Calculations on Ti₂CaSrO₆ (#65) (under biaxial strain of +2% in the (001) plane, other dimensions fixed) with PBEsol+U yield a calculated minimum direct band gap of 2.388 eV. With r²SCAN, we obtain for MoW₂Ge₃Si₃ (#107) ((001) plane strained biaxially by +1%) a cell volume per atom of 14.5 Å^3/atom.